Computed values

r2SCAN+rVV10 run on unsupported (-111) nanosheet comprising 6 cationic layers of m-HfO₂ (P21/c), unpassivated, 44 Å² surface cell containing 2 Dy_Hf and 1 oxygen vacancy, dopants mid-slab (remark: not checked against measurements) finished: solution energy (taking up bixbyite Dy2O3 and giving off monoclinic HfO2) = 0.798 eV per Dy, magnitude of the dopant-induced change in the vacuum potential step across the slab = 0.51 eV